With HSE06, we obtain for InPF6 (R-3) an electron effective mass m* of 0.74 mₑ. Calculations on Pt2Pd3Ni3 (Pmmm) (constrained to the Fe2Pd3Ni3 lattice) with PBEsol yield a nearest-neighbor distance averaged over all atoms of 2.547 Å and a mean Pt-site bond distance (CN = 12) of 2.597 Å. Calculations on CdMoF6 (R-3) ((0001) in-plane biaxial strain of +1.6%) with PBEsol yield a largest atomic spin magnetic moment of 1.225 μB. Calculations on ordered In0.875Ga0.125Se0.5S0.5 (P3m1) with rev-vdW-DF2 yield a V/N of 27.7 A^3/atom. With WC, we obtain for CaZnGe2O6 (R-3) an electron effective mass m* of 0.37 mₑ. Calculations on ε-Ag3Sn (Pmmn) (+4.5% shear strain between [010] and [001]) with r2SCAN yield a near-Fermi-level density of states (DOS, window half-width ≈ 0.2 eV) of 0.267 states/eV per atom, a strain energy per atom of 3.187 meV per atom and a shearing stress (τ) of 1.186 GPa. With r2SCAN+D3(BJ), we obtain for TiP2O6F2 (P-3) (remark: doubtful) an electron effective mass m* of 2.44 mₑ. With r2SCAN, we obtain for Sc8AsP5Te2 (Immm) a density ρ of 4.262 g/cm^3, a nearest-neighbor distance averaged over all atoms of 2.677 Å, an a-axis length of 7.723 Å, a unit-cell edge length b of 7.779 Å, a cell parameter along the c axis of 10.95 Å and a mean Te-site bond distance (CN = 6) of 2.858 Å.